Crystal & Symmetry & System & Theory & Calculated lowest direct bandgap [eV] & experiment \\
\hline
tin dioxide (SnO$_2$) & P4$_2$/mnm & cell parameters taken from TiO$_2$ & HSE06 & 4.919 & SnO2 (P42/mnm): band gap = 3.7 eV (n-type) \\